Simulation summary

Formula & Space group & Theory & Remark & Result \\
\hline
triclinic AsF4 & #1 & MACE-MPA-0+D3(BJ) (machine-learned potential) & - & volume 16.1 Å³/atom \\
orthorhombic TeOBr2 & #29 & rVV10 & without LO-TO splitting & highest zone-center phonon 625 cm-1 \\